Computed values

DFT-r2SCAN run on PaPu2Zn6 [R-3m] finished: field gradient Vzz (Zn) = 1.81 ×10²¹ V/m², field gradient's asymmetry (Zn) = 0.80, quadrupole coupling size (Zn) = 5.35 MHz, highest NQR line (Zn) = 1.46 MHz
r2SCAN+rVV10 run on monoclinic C16H16BrNO4 [Cc] finished: volume = 10.1 Å³ per atom
r2SCAN+rVV10 run on hexagonal LaAu3(CN)6·3H2O [P63/mcm] finished: electrons per atom (filled shells, C 2p) = 2.5, band centre from the valence band top (filled shells, C 2p) = -4.47 eV, electrons per atom (filled shells, O 2p) = 4.9, band centre from the valence band top (filled shells, O 2p) = -5.38 eV, electrons per atom (filled shells, N 2p) = 3.6, band centre from the valence band top (filled shells, N 2p) = -4.00 eV
r2SCAN+rVV10 run on C4H10N8NiS2 [C2/c] finished: energy of formation = -0.22 eV per atom
r2SCAN + spin-orbit coupling run on monoclinic tungstic oxide [P21/c] finished: r2SCAN gap with the coupling = 1.96 eV [experiment: band gap = 2.8 eV (monoclinic)]
r2SCAN+rVV10 run on Ba3Au4Sb4 [Immm] finished: interband ε2 (0.5 eV) = 47, interband ε2 (0.75 eV) = 22, interband ε2 (1 eV) = 13, interband ε2 (1.25 eV) = 14, interband ε2 (1.5 eV) = 13, interband ε2 (2 eV) = 12
r2SCAN+U run on rhombohedral F6MnRe [R-3] finished: other spins edge below the valence band top = 0.96 eV, other spins edge above the conduction band bottom = 1.47 eV
DFT-r2SCAN run on hexagonal Ga6La2Sr [P6/mmm] finished: interband ε2 (0.5 eV) = 30, interband ε2 (0.75 eV) = 23, interband ε2 (1 eV) = 21, interband ε2 (1.25 eV) = 18, interband ε2 (1.5 eV) = 23, interband ε2 (2 eV) = 12
DFT-r2SCAN run on Au2NbAl [P4/mmm] finished: unscreened plasma energy of free electrons = 6.23 eV, least unscreened plasma energy over polarisations = 5.17 eV, lowest plasmon = 13.25 eV, sunlight absorbed by an opaque piece = 40 %, daylight through a 10 nm film = 23 %, width of hyperbolic range = 0.00 eV
DFT-r2SCAN run on orthorhombic Ir6ZnZr5 [Immm] finished: resistivity times mean free path along worst axis = 26.6 ×10⁻¹⁶ Ω m²
DFT-r2SCAN run on triclinic Cu2Pd4Zn [P1] finished: nearest neighbours (Cu–Cu) = 2.38 Å, nearest neighbours (Cu–Zn) = 2.43 Å, nearest neighbours (Pd–Zn) = 2.46 Å, nearest neighbours (Pd–Cu) = 2.48 Å
DFT-r2SCAN run on monoclinic Hf5MgN6 [C2/m] finished: interband ε2 (3 eV) = 1.3, interband ε2 (5 eV) = 3.6
DFT-r2SCAN run on cubic HfMn4Sc [F-43m] finished: bulk modulus = 83 GPa
DFT-HSE06 run on monoclinic CsV3[BP2O8(OH)2]2·2H2O [C2/m] finished: calculated band gap = 2.96 eV
r2SCAN+rVV10 run on rhombohedral HPaTe2 [R3m] finished: calculated least direct gap with spin-orbit coupling = 1.07 eV
r2SCAN+rVV10 run on La2PtSe [P63/mmc] finished: wavelength (dip in reflectance) = 520 nm, reflectance (dip in reflectance) = 19 %
DFT-r2SCAN run on Co2Ni5Pd5 [C2/m] finished: nearest neighbours (Co–Ni) = 2.49 Å, nearest neighbours (Co–Pd) = 2.55 Å, nearest neighbours (Ni–Ni) = 2.55 Å, nearest neighbours (Ni–Pd) = 2.55 Å
r2SCAN+rVV10 run on orthorhombic CuEuLuTe3 [Cmcm] finished: energy above hull = 0.0 meV/atom, cohesive energy = 4.44 eV/atom, density = 7.67 g/cm³, formation energy with spin-orbit coupling = -1.322 eV/atom
DFT-r2SCAN run on orthorhombic Hf6VZn5 [Cmmm] finished: states at Fermi level with spin-orbit coupling = 0.49 per eV per atom, cohesive energy with spin-orbit coupling = 4.21 eV/atom
r2SCAN+rVV10 run on monoclinic (NH4)2HPO3·H2O [P21/c] finished: volume = 8.7 Å³ per atom
DFT-r2SCAN run on hexagonal Ge3MoY [P63/mmc] finished: mean interband ε2 from 800 to 2500 nm = 29
r2SCAN+rVV10 run on triclinic C30H34 [P-1] finished: electron density of states mass = 3.3 m_e, effective density of conduction states at 300 K = 1.5e+20 per cm³, distance to the next conduction band = 2.18 eV, hole mass = 3.2 m_e, hole density of states mass = 6.1 m_e, effective density of valence states at 300 K = 3.8e+20 per cm³
r2SCAN+rVV10 run on monoclinic Cl3OPr2 [C2/m] finished: electron mass (at 18° from [10−1]) = 2.7 m_e, electron mass (along b) = 3.3 m_e, electron mass (at 6° from [101]) = 4.4 m_e
DFT-r2SCAN run on Ba2MgPtO6 [Fm-3m] finished: wavelength (dip in reflectance) = 510 nm, reflectance (dip in reflectance) = 4 %